First-principles data

| Crystal | Space group | Functional | Remark | Energy of mixing from Ta3Co8Al and Nb3Co8Al in the C2/m structure [meV/atom] |
|---|---|---|---|---|
| Ta-Nb-Co-Al compound Ta2NbCo8Al | C2/m | RPBE | doubtful: it includes the strain energy of another functional's geometry | 0.243 |